Calculated properties

formula  system  theory  remark  isotropic hyperfine constant A_iso of ¹¹⁵In [MHz]  smallest-magnitude eigenvalue of the In-115 hyperfine matrix [MHz]  intermediate-magnitude principal value of the ¹¹⁵In hyperfine tensor [MHz]  principal ¹¹⁵In hyperfine coupling constant of greatest magnitude [MHz]
a-InGaZnO4 (cooling rate 270 K/ps)  In atom (neighbours O at 2.09, 2.09, 2.11, 2.18 and 2.24 Å; nearest metal In at 3.10 Å; 7.96 Å from the defect) at an O vacancy holding one H (charge 0; as H on metal; the missing O was bonded to 2 In, 1 Ga and 1 Zn; nearest metals Ga at 1.8 Å, Zn at 1.8 Å, In at 2.3 Å, In at 3.5 Å and In at 3.6 Å)  r2SCAN  not checked against measurements; a learned potential made the glass; this method's Ga and In couplings were 30 to 70% too small in two measured radicals; the isotropic part lacks core polarization; this form is never the stable one in HSE06  39.8  37.7  37.8  44.0